Simulation summary

unsupported (100) slab of rutile GeO2 (space group P42/mnm) containing 6 cation layers, nothing adsorbed on either face by one-shot HSE06 on r2SCAN+rVV10 orbitals and geometries (remark: not checked against measurements) => E_surf (mean of both faces) 1.04 J/m^2, ΔE vs. bulk rutile (P42/mnm) 274.6 meV per cation
freestanding ZrO2 membrane with (010) faces and 8 cation layers, derived from the antipolar orthorhombic Pbca polymorph, indexing cell: 10.1 × 5.3 × 5.1 Å, adsorbates: none by one-shot HSE06 on r2SCAN+rVV10 orbitals and geometries (remark: not checked against measurements) => E_surf (mean of both faces) 1.54 J/m^2, ΔE vs. bulk monoclinic (P21/c) 363.2 meV per cation, bulk energy of the parent phase with respect to monoclinic P21/c bulk 54.5 meV per cation
unsupported (01-12) slab of corundum-type α-Al2O3 (space group R-3c) containing 8 cation layers, planes indexed using lattice constants 4.8, 4.8, 13.0 Å, after adsorption of 1 HCl on each face of the 24 Å² cell by r2SCAN on r2SCAN+rVV10 geometries (remark: not checked against measurements) => E_surf (mean of both faces, relative to the crystal and free HCl at 0 K) 0.72 J/m^2, excess energy over the bulk corundum-type α phase (space group R-3c) and isolated HCl at 0 K 136.8 meV per cation, reaction energy per HCl taken up by the bare film (negative if exothermic) -1.869 eV
slab model of the tetragonal Hf0.5Zr0.5O2 (101) surface (P42/nmc, free-standing, 5 cation layers), indices based on a 3.6 × 3.6 × 5.2 Å unit cell, alternating Hf/Zr layers, 2 substitution(s) of 2 F for one O per 45 Å² on each side by r2SCAN on r2SCAN+rVV10 geometries (remark: not checked against measurements) => E_surf (mean of both faces, relative to the crystal and free HF and H2O at 0 K) -0.33 J/m^2, relative energy (references: monoclinic P21/c bulk, free HF and free H2O, 0 K) 21.3 meV per cation, bulk energy of the parent phase with respect to monoclinic P21/c bulk 114.1 meV per cation, total-energy change per oxygen atom of the bare film replaced by 2 F, with uptake of HF and release of H2O (exothermic if negative) -2.259 eV, absolute difference in E_vac between the top and bottom surfaces 0.04 eV